First-principles data

r2SCAN predicts that wurtzite aluminium nitride (#186) has an ECS flatness of 1, an area fraction of the dominant facet family in the Wulff shape of 38 %, an area-weighted mean surface energy from the Wulff construction of 2.76 J/m^2 and a formation energy at a particle size of 5 nm of -1.398 eV atom⁻¹.

r2SCAN+rVV10 predicts that Ag2HgGeTe2Se2 (#5) has an ECS flatness of 1.167 and an area-weighted mean surface energy from the Wulff construction of 0.38 J/m^2.

r2SCAN+rVV10 gives Gd3AlO6 (#36) an ECS flatness of 1.11 and an area-weighted mean surface energy from the Wulff construction of 1.48 J/m^2.

r2SCAN+U gives CuNbO3 (C2/m) an ECS flatness of 1.077, an area fraction of the dominant facet family in the Wulff shape of 45 %, a formation energy at a particle size of 5 nm of -2.172 eV atom⁻¹ and an equilibrium morphology sphericity of 0.88.

r2SCAN+rVV10 gives Zn3Al2Se6 (#146) (remark: with most of the surface rearranged) an ECS flatness of 1 and an area fraction of the dominant facet family in the Wulff shape of 29 %.

r2SCAN predicts that Sc2TiO5 (#36) has an ECS flatness of 1.2, an area fraction of the dominant facet family in the Wulff shape of 46 %, an area-weighted mean surface energy from the Wulff construction of 1.001 J/m^2 and an equilibrium morphology sphericity of 0.86.

r2SCAN predicts that PdCrSbO6 (#102) has an ECS flatness of 1, an area fraction of the dominant facet family in the Wulff shape of 53 % and an area-weighted mean surface energy from the Wulff construction of 1.29 J/m^2.

r2SCAN+rVV10 predicts that Ag2GeSe2S (Cmc21) has an ECS flatness of 1.42, an area fraction of the dominant facet family in the Wulff shape of 38 %, an area-weighted mean surface energy from the Wulff construction of 0.345 J/m^2 and a formation energy at a particle size of 5 nm of -0.154 eV atom⁻¹.

r2SCAN predicts that CuMgO2 (#67) has an ECS flatness of 1, an area fraction of the dominant facet family in the Wulff shape of 74 % and an equilibrium morphology sphericity of 0.80.

r2SCAN+rVV10 predicts that wurtzite cadmium(II) telluride (#186) has an ECS flatness of 1 and an area-weighted mean surface energy from the Wulff construction of 0.395 J/m^2.